First-principles data

tetragonal N1 Te1 U1 in P4/nmm by r²SCAN+rVV10 -> lead of parallel spins over the best other order 21 meV per magnetic atom
LiVH3 in R-3c by DFT (r2SCAN) -> lead of parallel spins over the best other order -280 meV per magnetic atom
Ti7Ta2C6 in R-3 by DFT (r2SCAN) (remark: the magnetic order is undecided) -> lead of parallel spins over the best other order 1 meV per magnetic atom
monoclinic Cu2 Mn2 Si1 Te5 in C2 by DFT (r2SCAN) -> lead of parallel spins over the best other order -59 meV per magnetic atom
tetragonal La1 O6 Os1 Ti1 in P4₂/m by DFT (r2SCAN) -> lead of parallel spins over the best other order -176 meV per magnetic atom
Ac2CoMnO6 in C2/m by r²SCAN+U -> lead of parallel spins over the best other order 16 meV per magnetic atom
InAlCm2O6 in P21/c by DFT (r2SCAN) -> lead of parallel spins over the best other order -11 meV per magnetic atom
monoclinic La2 O6 Re1 V1 in P2₁/c by DFT (r2SCAN) -> lead of parallel spins over the best other order -260 meV per magnetic atom
triclinic B2 C2 Na1 O12 V3 in P1̄ by DFT (r2SCAN) -> lead of parallel spins over the best other order 5 meV per magnetic atom
MnBO3 in R-3 by r²SCAN+U -> lead of parallel spins over the best other order 18 meV per magnetic atom
CdFeMo2O8 in I-4 by r²SCAN+U -> lead of parallel spins over the best other order -2 meV per magnetic atom
rhombohedral Mg1 Ni1 O6 Tc2 in R3 by r²SCAN+U -> lead of parallel spins over the best other order -155 meV per magnetic atom
La2GdO4Br in P4/mmm by r²SCAN+rVV10 (remark: the magnetic order is undecided) -> lead of parallel spins over the best other order 0.0 meV per magnetic atom
hexagonal FeInO₃ in P6₃/mmc by r²SCAN+U -> lead of parallel spins over the best other order -189 meV per magnetic atom
tetragonal ordered Cs₀.₅Na₀.₅MnAs in P4mm by r²SCAN+rVV10 -> lead of parallel spins over the best other order -409 meV per magnetic atom
cubic Ca1 Cr2 Se4 in Fd3̄m by DFT (r2SCAN) -> lead of parallel spins over the best other order 29 meV per magnetic atom
orthorhombic Mn1 O2 in Cmcm by r²SCAN+U -> lead of parallel spins over the best other order -19.3 meV per magnetic atom
rhombohedral Ca1 F4 Fe2 Te1 in R3̄m by r²SCAN+U -> lead of parallel spins over the best other order -72.7 meV per magnetic atom
tetragonal Co2 Fe1 Mn4 in P4/nmm by DFT (r2SCAN) -> lead of parallel spins over the best other order -143 meV per magnetic atom
tetragonal Ge1 Mn1 Na1 in P4/nmm by DFT (r2SCAN) -> lead of parallel spins over the best other order 16 meV per magnetic atom
hexagonal Lu6 Sb2 V1 in P6̄2m by DFT (r2SCAN) -> lead of parallel spins over the best other order 77 meV per magnetic atom
hexagonal Bi1 Co2 Te1 in P6̄m2 by DFT (r2SCAN) -> lead of parallel spins over the best other order 102 meV per magnetic atom
orthorhombic Cl6 Cr1 Mn2 in Pnnm by r²SCAN+U -> lead of parallel spins over the best other order -23 meV per magnetic atom
tetragonal La5 Ni2 Sn1 in I4/mcm by DFT (r2SCAN) (remark: the magnetic order is undecided) -> lead of parallel spins over the best other order 3 meV per magnetic atom